rev-vdW-DF2 run on FeB-type TiSi (Pnma), (001) surface, 9.9 Å film finished: vacuum work function = 4.25 eV
MS2 run on hexagonal WSi2 (P6222), (0001) surface, 8.8 Å film finished: vacuum work function = 4.28 eV [experimental value: WSi2 (I4/mmm): work function = 4.7 eV (300 K)]
DFT-LDA run on L12 ScAl3 (Pm-3m), (111) surface, 11.8 Å film finished: vacuum work function = 4.48 eV
DFT-LDA run on vanadium ruthenium cobalt germanide (V2RuCoGe2) (Pmn21), (100) facet, 9.4 Å film finished: vacuum work function = 4.72 eV
DFT (r2SCAN) run on palladium platinum sulfide (PdPtS2), thin (100)-oriented layer, about 9 Å thick ({101} on the underlying tetragonal axes), with Te for the outermost S finished: vacuum work function = 4.84 eV
DFT-LDA run on tungsten manganese arsenide (WMnAs) (P4/nmm), (100) facet, 9.4 Å film (remark: doubtful) finished: vacuum work function = 4.73 eV
DFT (r2SCAN) run on lithium tin arsenide (LiSn2As2) (R-3m), (11-20) facet, 6.0 Å film finished: vacuum work function = 4.23 eV
PBEsol+U run on calcium germanide (CaGe), thin (001)-oriented layer, about 8 Å thick, with La for the outermost Ca finished: vacuum work function = 2.66 eV
DFT (PBE) run on B2 AlPt (Pm-3m), (110) facet, 19.7 Å film finished: vacuum work function = 4.78 eV
DFT (r2SCAN) run on rock-salt niobium(IV) carbide (Fm-3m), (001) facet, 13.5 Å film finished: vacuum work function = 3.58 eV [experimental value: NbC (Fm-3m): work function = 4.02 eV (298 K)]
WC run on niobium diantimonide (C2/m), (010) facet, 3.6 Å film finished: vacuum work function = 4.50 eV
DFT (PBE) run on Ni2AuIn2 (P3m1), (11-20) surface, 8.6 Å film finished: vacuum work function = 4.19 eV